r²SCAN+rVV10 predicts that a surface Ti atom (bonded to 8 Si, and to N of the adsorbate; 0.1 Å below the adsorbate-free surface's top heavy atom) beside reacted N2O (split into N2 (on Ti) and O (on Si and Ti)) on bare C54-TiSi2(001) (coverage 0.64 per nm²) (remark: the thin slab distorts; the surface is metastable, as it has a lower form; other products may be lower) has a min. Ti-Si bond distance of 2.52 Å, a longest Ti–Si bond length of 2.85 Å and a Ti–N(ads) bond length of 2.13 Å.